Task: estimate the DFT (PBEsol) result for a random distribution of O on the N sublattice of cubic TaN (#225) (concentration 24% on the nitrogen sublattice, 12.0 per 100 sites overall) (remark: the perfect host distorts too; the lattice partly rebuilt itself on relaxing; a cell changed shape, which a film might not allow).
Answer: typical O–O NN distance 2.60 Å, typical distance d(O–N) to the closest N atom 2.62 Å, typical distance d(O–Ta) to the closest Ta atom 2.12 Å, typical N–N NN distance 2.81 Å, typical distance d(N–Ta) to the closest Ta atom 2.12 Å and typical Ta–Ta NN distance 2.84 Å

Q: What does DFT (PBEsol) give for a random distribution of O on the N sublattice of tetragonal Mo$_{2}$N (#141) (concentration 9% on the nitrogen sublattice, 3.1 per 100 sites overall) (remark: the perfect host distorts too; even the perfect host changes shape in PBEsol, so it may not keep this structure)?
A: The typical O–O NN distance is 4.77 Å, the typical distance d(O–N) to the closest N atom is 2.75 Å, the typical distance d(O–Mo) to the closest Mo atom is 2.12 Å, the typical N–N NN distance is 2.79 Å, the typical distance d(N–Mo) to the closest Mo atom is 2.09 Å and the typical Mo–Mo NN distance is 2.73 Å.

Task: estimate the DFT (PBEsol) result for the amorphous phase of Ru$_{80}$O$_{20}$ (melted and then quenched) (remark: a learned potential made the glass).
Answer: typical spacing between each oxygen atom and the closest other oxygen atom 2.58 Å, typical interatomic distance from oxygen to the closest ruthenium 1.98 Å and typical spacing between each ruthenium atom and the closest other ruthenium atom 2.50 Å

Task: estimate the DFT (PBEsol) result for the amorphous phase of Ir$_{80}$O$_{20}$ (melted and then quenched) (remark: its elements have begun to separate, so it may depend on the cell's size; a learned potential made the glass).
Answer: typical spacing between each oxygen atom and the closest other oxygen atom 2.57 Å, typical interatomic distance from oxygen to the closest iridium 1.98 Å and typical spacing between each iridium atom and the closest other iridium atom 2.56 Å